Simulation summary

| Formula | Space group | Theory | Remark | Result | experiment |
|---|---|---|---|---|---|
| KPt(PO₄)₂ | P3̄ | HSE06 hybrid DFT | - | max. abs. magnetic moment per Pt atom (within atomic spheres) 0.29 μ_B | - |
| TlCuRhBr₆ (thallium copper rhodium bromide) | C2 | HSE06 hybrid DFT | - | max. abs. magnetic moment per Cu atom (within atomic spheres) 0.59 μ_B | - |
| KVSbI₆ | P312 | HSE06 hybrid DFT | - | max. abs. magnetic moment per V atom (within atomic spheres) 2.69 μ_B | - |
| MgCrO₃ (magnesium chromium oxide) | P1̄ | HSE06 hybrid DFT | - | max. abs. magnetic moment per Cr atom (within atomic spheres) 1.67 μ_B | - |
| DyFe₂PaO₈ (dysprosium iron protactinium oxide) | I4̄m2 | HSE06 hybrid DFT | 4f moments left out | max. abs. magnetic moment per Fe atom (within atomic spheres) 3.81 μ_B; max. abs. magnetic moment per O atom (within atomic spheres) 0.14 μ_B | - |
| Li₄Cu₃O₆ (lithium copper oxide) | Cm | HSE06 hybrid DFT | - | max. abs. magnetic moment per Cu atom (within atomic spheres) 0.72 μ_B | - |
| Ba₂GaTiSe₅ (barium gallium titanium selenide) | Cmc2₁ | HSE06 hybrid DFT | - | max. abs. magnetic moment per Ti atom (within atomic spheres) 0.85 μ_B | - |
| C₃H₉Cl₂CuNO₂ | P2₁/c | HSE06 hybrid DFT | - | max. abs. magnetic moment per Cu atom (within atomic spheres) 0.72 μ_B | - |
| Bi₂MnRuO₈ (bismuth manganese ruthenium oxide) | Cmmm | HSE06 hybrid DFT | - | max. abs. magnetic moment per Mn atom (within atomic spheres) 3.55 μ_B; max. abs. magnetic moment per Ru atom (within atomic spheres) 1.16 μ_B | - |
| GaV2O6 | Cm | HSE06 hybrid DFT | - | max. abs. magnetic moment per V atom (within atomic spheres) 0.70 μ_B | - |
| Y₂CrTiO₆ (yttrium chromium titanium oxide) | P2₁/c | HSE06 hybrid DFT | - | max. abs. magnetic moment per Cr atom (within atomic spheres) 2.42 μ_B; max. abs. magnetic moment per Ti atom (within atomic spheres) 0.65 μ_B | - |
| Rb₂PtRh₂S₄ (rubidium platinum rhodium sulfide) | Fmmm | HSE06 hybrid DFT | - | max. abs. magnetic moment per Rh atom (within atomic spheres) 0.71 μ_B | - |
| La3CeO6 | R-3 | HSE06 hybrid DFT | - | max. abs. magnetic moment per Ce atom (within atomic spheres) 0.93 μ_B | - |
| Ba₄La₄Cu₄O₉(BO₃)₃ | Pmm2 | HSE06 hybrid DFT | - | max. abs. magnetic moment per Cu atom (within atomic spheres) 0.53 μ_B | - |
| K₂BaV₃F₁₂ (potassium barium vanadium fluoride) | C2/m | HSE06 hybrid DFT | - | max. abs. magnetic moment per V atom (within atomic spheres) 1.89 μ_B | - |
| CrNp2Cl8 | C2/m | HSE06 hybrid DFT | - | max. abs. magnetic moment per Np atom (within atomic spheres) 3.68 μ_B; max. abs. magnetic moment per Cr atom (within atomic spheres) 3.46 μ_B | - |
| ZnCrSF₅ | P1 | HSE06 hybrid DFT | - | max. abs. magnetic moment per Cr atom (within atomic spheres) 2.41 μ_B | - |
| Li₇Mn₅O₁₂ (lithium manganese oxide) | P1̄ | HSE06 hybrid DFT | - | max. abs. magnetic moment per Mn atom (within atomic spheres) 3.29 μ_B | - |
| Ag₃MnBr₇ (silver manganese bromide) | Cm | HSE06 hybrid DFT | - | max. abs. magnetic moment per Mn atom (within atomic spheres) 4.42 μ_B; max. abs. magnetic moment per Ag atom (within atomic spheres) 0.24 μ_B; max. abs. magnetic moment per Br atom (within atomic spheres) 0.17 μ_B | - |
| PbCuAs₂O₇ | P2₁/c | HSE06 hybrid DFT | - | max. abs. magnetic moment per Cu atom (within atomic spheres) 0.77 μ_B | - |
| Ni₃Pd₃Se₈ (nickel palladium selenide) | R3̄m | HSE06 hybrid DFT | - | max. abs. magnetic moment per Ni atom (within atomic spheres) 1.33 μ_B; max. abs. magnetic moment per Pd atom (within atomic spheres) 0.22 μ_B | - |
| Na₂AuF₈ (sodium gold fluoride) | C2/m | HSE06 hybrid DFT | - | max. abs. magnetic moment per F atom (within atomic spheres) 0.48 μ_B | - |
| perovskite NdMnO₃ | - | HSE06 hybrid DFT | 4f moments left out | max. abs. magnetic moment per Mn atom (within atomic spheres) 3.34 μ_B | ordered moment = 4.1 μB (orthorhombic perovskite, for Mn, 2 K, A-type antiferromagnetic Mn order, neutron powder diffraction) |
| KTi₂Cl₆ (potassium titanium chloride) | C2/m | HSE06 hybrid DFT | - | max. abs. magnetic moment per Ti atom (within atomic spheres) 1.18 μ_B | - |